We ran r²SCAN on Mg4ThN4 [P2/c] and found that its formation energy is -0.9 eV/atom. When TlNi15CrSi7O32 [Cm] is calculated with r2SCAN+U, the formation energy is -2.0 eV/atom.